Simulation summary

Task: estimate the transition-state theory on r²SCAN+rVV10 result for the reaction RuO4 → RuO4* (between the inhibitors) at a full inhibitor layer of butyltrihydroxysilane (bound by Si(nBu)(OH)3 → SiC4H11O3* + ½ H2; 5.4 per nm²), less one molecule per cell, on bare Cu(111) (1.48 nm² cell, gas at 10 Pa) (remark: not checked against measurements; from a constrained structure, not a true saddle; the inhibitors move aside, over an unknown barrier; the reference layer relaxed to a lower form; the top may be a constrained point on the way into the layer; with estimated vibrations).
Answer: log10 of the net rate per site in s⁻¹ at 150 °C, for this reaction in the absence of competing ones 4.3, log10 of the net rate per site in s⁻¹ at 250 °C, for this reaction in the absence of competing ones 4.2 and log10 of the net rate per site in s⁻¹ at 350 °C, for this reaction in the absence of competing ones 4.2